First-principles data

Calculations on the bond-breaking step H2O2* → OOH* + hydrogen adatom on rhodium (111) with a preadsorbed PF3 density of 3.0 nm⁻² (1.01 nm² surface supercell) with optB88-vdW//rev-vdW-DF2 (remark: the same calculation in rev-vdW-DF2 missed its lab check on clean surfaces' barriers; only an estimate, as no saddle converged; the clean surface's value is doubtful; further bonds break past the saddle) yield a ΔEa,app (covered − clean), with gas-phase reference states of -0.05 eV.
With optB88-vdW//rev-vdW-DF2, we obtain for the splitting of surface-bound HCOOH into surface-bound CHOH and one oxygen adatom on ruthenium (0001) precovered with methylcyclopentadienyl at an areal density of 1.9 nm⁻² (1.59 nm² surface supercell) (remark: the same calculation in rev-vdW-DF2 missed its lab check on clean surfaces' barriers; the clean surface's cell may differ in width) a ΔEa,app (covered − clean), with gas-phase reference states of 0.12 eV.
With rev-vdW-DF2, we obtain for the reaction Ir(EtCp)(chd)* → Ir(cyclo[C(CHCH3)CHCHCHCH])(chd)* + H* on Ir(211) precovered with 5.5 H per nm² (1.82 nm² cell, chd: 1,3-cyclohexadiene) (remark: this method missed its lab check on clean surfaces' barriers; the clean surface's value is doubtful) a ΔEa,app (covered − clean), with gas-phase reference states of 1.83 eV.
With rev-vdW-DF2, we obtain for the N2H4* → NH2NH* + H* reaction on toluene-precovered (1.1 toluene/nm²) Mo(110) (1.75 nm² surface supercell) (remark: this method missed its lab check on clean surfaces' barriers; the clean surface's cell may differ in width) a ΔEa,app (covered − clean), with gas-phase reference states of 0.13 eV.